the reaction MoCp2Cl2(g) + 2 SiH(CH3)3(g) → Mo(s) + 2 SiCl(CH3)3(g) + 2 CpH(g) by RPBE//rev-vdW-DF2 (remark: this method missed its lab check, putting depositions too far uphill) -> electronic energy change of the reaction, ΔE -1.35 eV, thermodynamic driving force as ΔG of reaction at 200 °C, each gas at 1 bar -2.19 eV, thermodynamic driving force as ΔG of reaction at 300 °C, each gas at 1 bar -2.37 eV, thermodynamic driving force as ΔG of reaction at 400 °C, each gas at 1 bar -2.54 eV
reaction ScCp3(g) + SiHCl3(g) + 5/2 H2(g) → ScSi(s) + 3 CpH(g) + 3 HCl(g) by RPBE//rev-vdW-DF2 (remark: this method missed its lab check, putting depositions too far uphill) -> electronic energy change of the reaction, ΔE 2.95 eV, thermodynamic driving force as ΔG of reaction at 200 °C, each gas at 1 bar 1.72 eV, thermodynamic driving force as ΔG of reaction at 300 °C, each gas at 1 bar 1.45 eV, thermodynamic driving force as ΔG of reaction at 400 °C, each gas at 1 bar 1.18 eV
reaction Cu(hfac)(vtms)(g) + 7/2 N2O(g) → Cu(s) + vtms(g) + 5/4 CF4(g) + 7/4 CO2(g) + 2 CO(g) + 7/2 N2(g) + HF(g), hfac: hexafluoroacetylacetonate, vtms: vinyltrimethylsilane, SiC5H12 by optB88-vdW//rev-vdW-DF2 (remark: this method missed its lab check, putting depositions too far uphill) -> electronic energy change of the reaction, ΔE -7.47 eV, thermodynamic driving force as ΔG of reaction at 200 °C, each gas at 1 bar -12.35 eV, thermodynamic driving force as ΔG of reaction at 300 °C, each gas at 1 bar -13.27 eV, thermodynamic driving force as ΔG of reaction at 400 °C, each gas at 1 bar -14.19 eV
reaction 3 HfF4(g) + 4 NH3(g) → Hf3N4(s) + 12 HF(g) by r²SCAN+rVV10//rev-vdW-DF2 (remark: this method missed its lab check, putting depositions too far uphill) -> electronic energy change of the reaction, ΔE 10.65 eV, thermodynamic driving force as ΔG of reaction at 200 °C, each gas at 1 bar 7.76 eV, thermodynamic driving force as ΔG of reaction at 300 °C, each gas at 1 bar 7.24 eV, thermodynamic driving force as ΔG of reaction at 400 °C, each gas at 1 bar 6.70 eV
reaction Ir(acac)3(g) + 9/2 O2(g) → Ir(s) + 15 CO(g) + 21/2 H2(g), acac: acetylacetonate by r²SCAN+rVV10//rev-vdW-DF2 (remark: this method missed its lab check, putting depositions too far uphill) -> electronic energy change of the reaction, ΔE 4.38 eV, thermodynamic driving force as ΔG of reaction at 200 °C, each gas at 1 bar -12.38 eV, thermodynamic driving force as ΔG of reaction at 300 °C, each gas at 1 bar -15.26 eV, thermodynamic driving force as ΔG of reaction at 400 °C, each gas at 1 bar -18.15 eV
reaction WCl5(g) + 5/2 CH3CH2OH(g) → W(s) + 5/2 CH3CHO(g) + 5 HCl(g) by optB88-vdW//rev-vdW-DF2 (remark: this method missed its lab check, putting depositions too far uphill) -> electronic energy change of the reaction, ΔE 3.17 eV, thermodynamic driving force as ΔG of reaction at 200 °C, each gas at 1 bar -0.10 eV, thermodynamic driving force as ΔG of reaction at 300 °C, each gas at 1 bar -0.65 eV, thermodynamic driving force as ΔG of reaction at 400 °C, each gas at 1 bar -1.20 eV
reaction 5 MoCl5(g) + 37/4 SiH2Cl2(g) → Mo5Si3(s) + 25/4 SiCl4(g) + 37/2 HCl(g) by rev-vdW-DF2 (remark: this method missed its lab check, putting depositions too far uphill) -> electronic energy change of the reaction, ΔE -5.32 eV, thermodynamic driving force as ΔG of reaction at 200 °C, each gas at 1 bar -10.76 eV, thermodynamic driving force as ΔG of reaction at 300 °C, each gas at 1 bar -11.83 eV, thermodynamic driving force as ΔG of reaction at 400 °C, each gas at 1 bar -12.89 eV
reaction Ti(N(CH3)2)2Cl2(g) + 4 SiH3N(CH3)2(g) → TiSi2(s) + 6 CH3NCH2(g) + 2 SiH3Cl(g) + 6 H2(g) by optB88-vdW//rev-vdW-DF2 (remark: this method missed its lab check, putting depositions too far uphill) -> electronic energy change of the reaction, ΔE 8.98 eV, thermodynamic driving force as ΔG of reaction at 200 °C, each gas at 1 bar 2.25 eV, thermodynamic driving force as ΔG of reaction at 300 °C, each gas at 1 bar 1.10 eV, thermodynamic driving force as ΔG of reaction at 400 °C, each gas at 1 bar -0.07 eV
reaction Ru(acac)3(g) + 2 Al(CH3)3(g) → RuAl(s) + Al(acac)(CH3)2(g) + 5/2 CHCCCH(g) + 4 CO(g) + 21/2 H2(g), acac: acetylacetonate by optB88-vdW//rev-vdW-DF2 (remark: this method missed its lab check, putting depositions too far uphill) -> electronic energy change of the reaction, ΔE 15.25 eV, thermodynamic driving force as ΔG of reaction at 200 °C, each gas at 1 bar 3.22 eV, thermodynamic driving force as ΔG of reaction at 300 °C, each gas at 1 bar 1.22 eV, thermodynamic driving force as ΔG of reaction at 400 °C, each gas at 1 bar -0.80 eV
reaction Ru(dmbd)(CO)3(g) + 2 CH3CH2OH(g) → Ru(s) + 2 CH3CHO(g) + 2 CH3CCH(g) + 3 HCHO(g), dmbd: 2,3-dimethylbutadiene by rev-vdW-DF2 (remark: this method missed its lab check, putting depositions too far uphill) -> electronic energy change of the reaction, ΔE 7.24 eV, thermodynamic driving force as ΔG of reaction at 200 °C, each gas at 1 bar 3.55 eV, thermodynamic driving force as ΔG of reaction at 300 °C, each gas at 1 bar 2.90 eV, thermodynamic driving force as ΔG of reaction at 400 °C, each gas at 1 bar 2.26 eV
the reaction Ni(acac)2(g) + CH3CH(CH3)OH(g) → Ni(s) + 2 Hacac(g) + CH3C(CH3)O(g), Hacac: acetylacetone (enol), acac: acetylacetonate by RPBE//rev-vdW-DF2 (remark: this method missed its lab check, putting depositions too far uphill) -> electronic energy change of the reaction, ΔE -0.04 eV, thermodynamic driving force as ΔG of reaction at 200 °C, each gas at 1 bar -1.14 eV, thermodynamic driving force as ΔG of reaction at 300 °C, each gas at 1 bar -1.34 eV, thermodynamic driving force as ΔG of reaction at 400 °C, each gas at 1 bar -1.54 eV
reaction 8 AlH3(N(CH3)3)(g) + 1/2 [RuCl4]2(g) → RuAl6(s) + 2 AlHCl2(g) + 8 N(CH3)3(g) + 11 H2(g) by r²SCAN+rVV10//rev-vdW-DF2 (remark: this method missed its lab check, putting depositions too far uphill) -> electronic energy change of the reaction, ΔE -6.68 eV, thermodynamic driving force as ΔG of reaction at 200 °C, each gas at 1 bar -14.55 eV, thermodynamic driving force as ΔG of reaction at 300 °C, each gas at 1 bar -16.06 eV, thermodynamic driving force as ΔG of reaction at 400 °C, each gas at 1 bar -17.59 eV
the reaction Ni(iPr-amd)2(g) + 6 SiH2I2(g) → NiSi2(s) + 2 CH3CH(CH3)NC(CH3)NC(CH3)CH3(g) + 4 SiHI3(g) + 5 H2(g), iPr-amd: N,N'-diisopropylacetamidinate by r²SCAN+rVV10//rev-vdW-DF2 (remark: this method missed its lab check, putting depositions too far uphill) -> electronic energy change of the reaction, ΔE -0.36 eV, thermodynamic driving force as ΔG of reaction at 200 °C, each gas at 1 bar -3.19 eV, thermodynamic driving force as ΔG of reaction at 300 °C, each gas at 1 bar -3.68 eV, thermodynamic driving force as ΔG of reaction at 400 °C, each gas at 1 bar -4.19 eV
reaction of gaseous MoCl5 with 11/3 equivalents of gaseous SiH3CH3 to give solid MoSi2, 5/3 SiCl3CH3(g), 9/2 H2(g) and 2 CH4(g) by optB88-vdW//rev-vdW-DF2 (remark: this method missed its lab check, putting depositions too far uphill) -> electronic energy change of the reaction, ΔE -5.34 eV, thermodynamic driving force as ΔG of reaction at 200 °C, each gas at 1 bar -6.80 eV, thermodynamic driving force as ΔG of reaction at 300 °C, each gas at 1 bar -7.09 eV, thermodynamic driving force as ΔG of reaction at 400 °C, each gas at 1 bar -7.39 eV
reaction 29 NiSi(s) + Ni(EtCp)2(g) → 15 Ni2Si(s) + 14 SiC(s) + 9 H2(g) by rev-vdW-DF2 (remark: this method missed its lab check, putting depositions too far uphill) -> electronic energy change of the reaction, ΔE -4.05 eV, thermodynamic driving force as ΔG of reaction at 200 °C, each gas at 1 bar -9.72 eV, thermodynamic driving force as ΔG of reaction at 300 °C, each gas at 1 bar -10.52 eV, thermodynamic driving force as ΔG of reaction at 400 °C, each gas at 1 bar -11.30 eV
reaction 2 NiCp(NO)(g) + 5/2 [AlH(CH3)2]2(g) → Ni2Al3(s) + 2 AlCp(g) + 2 CO(g) + 3/2 H2(g) + N2(g) + 8 CH4(g) by rev-vdW-DF2 (remark: this method missed its lab check, putting depositions too far uphill) -> electronic energy change of the reaction, ΔE -5.96 eV, thermodynamic driving force as ΔG of reaction at 200 °C, each gas at 1 bar -11.63 eV, thermodynamic driving force as ΔG of reaction at 300 °C, each gas at 1 bar -12.77 eV, thermodynamic driving force as ΔG of reaction at 400 °C, each gas at 1 bar -13.88 eV